Calculated properties

Q: What does r2SCAN give for ordered WS1.25Se0.75 (space group P3m1, No. 156) ((0001) in-plane biaxial strain of -1%)?
A: The hole effective mass mh* harmonically averaged over directions is 0.883 m_e.

Q: What does TPSS give for NaH (space group Fm-3m) (+2.4% uniaxial strain along [001], other dimensions held) (remark: doubtful)?
A: The hole effective mass mh* harmonically averaged over directions is 1.523 m_e.

Q: What does LAK give for Ca3SbPO8 (space group R3m, No. 160) (remark: doubtful)?
A: The hole effective mass mh* harmonically averaged over directions is 3.385 m_e.

Task: estimate the PBE result for GaIn4P4As (space group Cm, No. 8) (+2% biaxial strain parallel to (001), zero out-of-plane strain) (remark: doubtful: the gap is so narrow that the bands may be inverted).
Answer: hole effective mass mh* harmonically averaged over directions 0.073 m_e

Task: estimate the PBE result for TiZrPb2O6 (space group Amm2, No. 38).
Answer: hole effective mass mh* harmonically averaged over directions 0.573 m_e

Task: estimate the PBE+D3(BJ) result for chalcopyrite InLiSe2.
Answer: hole effective mass mh* harmonically averaged over directions 0.435 m_e

Task: estimate the revPBE result for SnTiPb2O6 (space group I4mm, No. 107) ((001) in-plane biaxial strain of +1.5%).
Answer: hole effective mass mh* harmonically averaged over directions 0.826 m_e, E_strain 3.254 meV atom⁻¹ and mean biaxial stress (tension positive) 2.244 GPa

Task: estimate the optB88-vdW result for PbCd5S3Se3 (space group Cm) (remark: doubtful).
Answer: hole effective mass mh* harmonically averaged over directions 0.826 m_e

Task: estimate the RPBE result for a two-dimensional crystal of Ga2In2SSe3 (+0.75% in-plane biaxial strain) (remark: doubtful).
Answer: hole effective mass mh* harmonically averaged over directions 4.748 m_e

Task: estimate the PBE result for YMg2PO6 (space group Cc, No. 9) (using the Mg2YVO6 cell parameters) (remark: doubtful).
Answer: hole effective mass mh* harmonically averaged over directions 3.456 m_e

Q: What does PBEsol give for Sn2PbBaO6 (space group Amm2, No. 38) ((001) in-plane biaxial strain of +1%) (remark: doubtful)?
A: The hole effective mass mh* harmonically averaged over directions is 1.438 m_e.

Q: What does RPBE give for Ba2CsPI2 (space group P-6m2, No. 187) (using the CsBa2PBr2 cell parameters) (remark: doubtful)?
A: The hole effective mass mh* harmonically averaged over directions is 1.354 m_e.